{"compound": "lutetium stannate (Lu₂Sn₂O₇)", "space_group": "C2/m", "method": "DFT-HSE06", "lowest optical phonon at the zone centre (negative if imaginary) [cm⁻¹]": 83.78}
{"compound": "rubidium lithium magnesium oxide RbLiMg₃O₄", "space_group": "Cm", "method": "DFT-PBEsol", "lowest optical phonon at the zone centre (negative if imaginary) [cm⁻¹]": 95.86, "mean electronic relative permittivity": 3.182, "long-wavelength refractive index (mean over directions)": 1.784}
{"compound": "indium gallium aluminum antimonide In₃Ga₂AlSb₆", "space_group": "P3m1", "method": "DFT-r2SCAN", "lowest optical phonon at the zone centre (negative if imaginary) [cm⁻¹]": 25.47, "mean lattice thermal conductivity at 300 K [W/(m K)]": 10.51, "lattice thermal conductivity across the c axis at 300 K [W/(m K)]": 12.18, "mean lattice thermal conductivity at 300 K with a single isotope of each element [W/(m K)]": 10.62}
{"compound": "chalcopyrite silver aluminium telluride", "system": "under uniaxial strain of +0.8% in the [110] direction", "method": "DFT-PBEsol", "lowest optical phonon at the zone centre (negative if imaginary) [cm⁻¹]": 31.77}